{"compound": "trigonal SrCaAu2Ga2", "space_group": "P-3m1, No. 164", "system": "(11-20)-oriented surface, 6.8 Å film", "method": "r2SCAN+SOC", "near-Fermi-level density of states (DOS, window half-width ≈ 0.2 eV) [states/eV per atom]": 0.670}
{"compound": "tetragonal Sc4ZrRu5", "space_group": "P4/mmm, No. 123", "method": "AM05", "near-Fermi-level density of states (DOS, window half-width ≈ 0.2 eV) [states/eV per atom]": 0.841}
{"compound": "tetragonal HfZr2CN2", "space_group": "I4/mmm, No. 139", "system": "(0 0 1)-oriented surface, 13.8 Å film", "method": "HSE", "near-Fermi-level density of states (DOS, window half-width ≈ 0.2 eV) [states/eV per atom]": 0.225}
{"compound": "tetragonal V3Ga2", "space_group": "P4/mbm, No. 127", "system": "(1 0 0)-oriented surface, 13.0 Å film", "method": "r²SCAN", "near-Fermi-level density of states (DOS, window half-width ≈ 0.2 eV) [states/eV per atom]": 0.743}
{"compound": "monoclinic Ta5Pt", "space_group": "C2/m, No. 12", "system": "(1 0 0)-oriented surface, 9.6 Å film", "method": "HSE", "remark": "doubtful: the cells may differ in a second way, such as a distortion that only some of them made, so their differences needn't come from the stated change", "near-Fermi-level density of states (DOS, window half-width ≈ 0.2 eV) [states/eV per atom]": 0.794}
{"compound": "tetragonal W2Mo", "space_group": "I4/mmm, No. 139", "method": "OFR2", "near-Fermi-level density of states (DOS, window half-width ≈ 0.2 eV) [states/eV per atom]": 0.493, "average Fermi velocity [10⁵ m/s]": 7.206}
{"compound": "Mg2RhAu", "space_group": "Fm-3m", "system": "(110) surface, 6.7 Å film", "method": "r²SCAN", "near-Fermi-level density of states (DOS, window half-width ≈ 0.2 eV) [states/eV per atom]": 0.420}
{"compound": "BaSr", "space_group": "P-3m1", "system": "(10-10) surface, 14.7 Å film", "method": "r2SCAN+SOC", "near-Fermi-level density of states (DOS, window half-width ≈ 0.2 eV) [states/eV per atom]": 1.707}
{"compound": "cubic PuRu", "space_group": "Pm-3m, No. 221", "system": "(1 1 0)-oriented surface, 4.7 Å film", "method": "PBEsol+SOC", "remark": "doubtful", "near-Fermi-level density of states (DOS, window half-width ≈ 0.2 eV) [states/eV per atom]": 2.937, "max. atomic spin moment ms [Bohr magnetons]": 4.421, "maximum absolute local orbital moment [Bohr magnetons]": 2.203}
{"compound": "Au", "space_group": "Im-3m", "system": "(311) surface, 3.4 Å film", "method": "r²SCAN", "near-Fermi-level density of states (DOS, window half-width ≈ 0.2 eV) [states/eV per atom]": 0.366}
{"compound": "hexagonal LaIr", "space_group": "P63/mmc, No. 194", "system": "(10-10)-oriented surface, 15.4 Å film", "method": "HSE", "near-Fermi-level density of states (DOS, window half-width ≈ 0.2 eV) [states/eV per atom]": 0.381}
{"compound": "hexagonal ZrIrAs", "space_group": "P-6m2, No. 187", "system": "(11-20)-oriented surface, 10.8 Å film", "method": "rMS-RPBEl", "near-Fermi-level density of states (DOS, window half-width ≈ 0.2 eV) [states/eV per atom]": 0.475}
{"compound": "Nb3Se2", "space_group": "I4/mmm", "system": "sheet, 1 layer", "method": "HSE06+D3(BJ)", "near-Fermi-level density of states (DOS, window half-width ≈ 0.2 eV) [states/eV per atom]": 0.281}
{"compound": "hexagonal Sc2PdGa3", "space_group": "P63/mmc, No. 194", "system": "(10-10)-oriented surface, 13.7 Å film", "method": "GGA-PBEsol", "near-Fermi-level density of states (DOS, window half-width ≈ 0.2 eV) [states/eV per atom]": 0.844}
{"compound": "tetragonal Ni6SnSe2", "space_group": "I4mm, No. 107", "system": "(1 0 0)-oriented surface, 5.5 Å film", "method": "GGA-PBEsol", "near-Fermi-level density of states (DOS, window half-width ≈ 0.2 eV) [states/eV per atom]": 0.866}
{"compound": "monoclinic Zr6C3N2", "space_group": "C2/m, No. 12", "system": "(1 1 0)-oriented surface, 14.1 Å film", "method": "SG4", "near-Fermi-level density of states (DOS, window half-width ≈ 0.2 eV) [states/eV per atom]": 0.424}
{"compound": "orthorhombic RhCoCuAl3", "space_group": "Amm2, No. 38", "system": "(0 1 0)-oriented surface, 8.3 Å film", "method": "HSE", "near-Fermi-level density of states (DOS, window half-width ≈ 0.2 eV) [states/eV per atom]": 0.251}
{"compound": "tetragonal BaNiRuGe2", "space_group": "I-4m2, No. 119", "method": "LDA", "near-Fermi-level density of states (DOS, window half-width ≈ 0.2 eV) [states/eV per atom]": 0.341}
{"compound": "cubic SrPdP", "space_group": "P213, No. 198", "system": "(0 0 1)-oriented surface, 12.7 Å film", "method": "r2SCAN+SOC", "near-Fermi-level density of states (DOS, window half-width ≈ 0.2 eV) [states/eV per atom]": 0.380}
{"compound": "Au6Ag5Cu", "space_group": "Immm", "system": "(001) surface, 18.2 Å film", "method": "HSE12s", "near-Fermi-level density of states (DOS, window half-width ≈ 0.2 eV) [states/eV per atom]": 0.257}
{"compound": "monoclinic TiSn2TaS8", "space_group": "P2/m, No. 10", "system": "2D sheet, 3 layers", "method": "LDA", "near-Fermi-level density of states (DOS, window half-width ≈ 0.2 eV) [states/eV per atom]": 0.193}
{"compound": "tetragonal Y3Cu2Al", "space_group": "P4/mmm, No. 123", "system": "(1 1 0)-oriented surface, 7.3 Å film", "method": "GGA-PBEsol", "near-Fermi-level density of states (DOS, window half-width ≈ 0.2 eV) [states/eV per atom]": 0.966}
{"compound": "hexagonal YPd2Si", "space_group": "P63/mmc, No. 194", "system": "(10-10)-oriented surface, 7.3 Å film", "method": "SCAN+rVV10", "near-Fermi-level density of states (DOS, window half-width ≈ 0.2 eV) [states/eV per atom]": 0.729}
{"compound": "orthorhombic LaZn4", "space_group": "Cmcm, No. 63", "system": "(1 1 0)-oriented surface, 15.9 Å film", "method": "r²SCAN", "near-Fermi-level density of states (DOS, window half-width ≈ 0.2 eV) [states/eV per atom]": 0.575}
{"compound": "Ba2SnBi2", "space_group": "P4/mbm", "system": "(100) surface, 21.0 Å film", "method": "HSE", "remark": "doubtful", "near-Fermi-level density of states (DOS, window half-width ≈ 0.2 eV) [states/eV per atom]": 0.327}
{"compound": "tetragonal ScZrAl", "space_group": "I4mm, No. 107", "system": "(1 0 0)-oriented surface, 11.0 Å film", "method": "MVS", "near-Fermi-level density of states (DOS, window half-width ≈ 0.2 eV) [states/eV per atom]": 0.925}
{"compound": "monoclinic Zr2Ta3Ge4", "space_group": "P21/c, No. 14", "system": "(0 1 0)-oriented surface, 3.5 Å film", "method": "GGA-PBEsol", "near-Fermi-level density of states (DOS, window half-width ≈ 0.2 eV) [states/eV per atom]": 0.917}
{"compound": "orthorhombic Zr3Pt3ZnAl2", "space_group": "Amm2, No. 38", "system": "(0 1 0)-oriented surface, 12.2 Å film", "method": "HSE", "near-Fermi-level density of states (DOS, window half-width ≈ 0.2 eV) [states/eV per atom]": 0.466}
{"compound": "HfPtPd2", "space_group": "I4/mmm", "system": "(100) surface, 7.9 Å film", "method": "BEEF-vdW", "near-Fermi-level density of states (DOS, window half-width ≈ 0.2 eV) [states/eV per atom]": 0.326}
{"compound": "Pt6Ni5Al", "space_group": "C2/m", "system": "(100) surface, 12.9 Å film", "method": "BEEF-vdW", "near-Fermi-level density of states (DOS, window half-width ≈ 0.2 eV) [states/eV per atom]": 1.258, "spin polarisation of the electronic states near the Fermi level [%]": -51.07, "max. atomic spin moment ms [Bohr magnetons]": 0.643}
{"compound": "ZrMnGe", "system": "(001) slab, about 14 Å thick (on the ordered crystal's own axes), with Ta for the outermost Zr", "method": "GGA-PBEsol", "near-Fermi-level density of states (DOS, window half-width ≈ 0.2 eV) [states/eV per atom]": 0.675, "spin polarisation of the electronic states near the Fermi level [%]": 27.19, "max. atomic spin moment ms [Bohr magnetons]": 0.268}
{"compound": "TiAl", "space_group": "R-3m", "system": "(10-11) surface, 10.0 Å film", "method": "HISS", "near-Fermi-level density of states (DOS, window half-width ≈ 0.2 eV) [states/eV per atom]": 0.557}